ZrPt2TeSe5 (space group Cm, #8) by HSEsol → theoretical band gap 1.06 eV
C4H7BrINTe2 (space group Cc), at 6 GPa by DFT (PBEsol) → reciprocal of the direction-averaged inverse hole effective mass 1.618 m0